Computed values

r2SCAN+rVV10 gives Co at the Al position (Co(Al)) in CsCl-type IrAl (substitution level 1/16) a DOS near EF (about ±0.4 eV) of 0.195 states/eV per atom, a spin polarisation in the vicinity of the Fermi level of -0.93 %, a net spin magnetic moment per cell of 2.944 μ_B and a largest on-site spin moment of 2.116 μ_B.